DFT results

Within DFT (PBEsol), an uncharged 180° domain wall in a CuInP2S6-type monolayer of CuSbP2S6 (started between two rows of mobile ions, two walls per 2 cells) (remark: not checked against measurements; the wall may be at a saddle, and functionals differ widely) is found to have a domain wall energy (negative if stripe domains are favored) of -1.99 meV/Å and a maximum polar displacement between domain walls normalized to the single-domain value of 0.94.

an uncharged 180° domain wall in an SnS-type monolayer of Ge2STe (Ge and S above, Ge and Te below) (started between two rows, two walls per 6 cells) was studied in r2SCAN+rVV10 (remark: not checked against measurements; the wall may be at a saddle, and functionals differ widely), where its domain wall energy (negative if stripe domains are favored) equals 121.96 meV/Å and its maximum polar displacement between domain walls normalized to the single-domain value equals 0.97.